barium hexafluoroplumbate(IV) (space group R-3), Pb_Ba center, in the growth that favours it most
functional: r2SCAN with HSE06 band edges
remark: further charges may be stable
formation energy with Fermi level at valence band top (charge +2): -2.98 eV
formation energy with Fermi level at valence band top (charge +1): -1.12 eV
formation energy with Fermi level at valence band top (charge 0): 0.19 eV